DFT results

an O vacancy near the interface of orthorhombic HfO2(100) on amorphous SiO2, 0.3 Å into the orthorhombic HfO2 from interface 2, at a site bonded to 2 Hf + 1 Si by HSE06 hybrid DFT (remark: one site in one model; a metastable level; a nearby site is lower; a lower state of another sort isn't counted; this method missed its lab check) => (+1/0) charge transition level above the VBM of orthorhombic HfO2 2.50 eV, EC − ε(+1/0) for orthorhombic HfO2 3.53 eV, defect level (+1/0) above EV of a-SiO2 2.92 eV, trap level (+1/0) below EC of a-SiO2 4.55 eV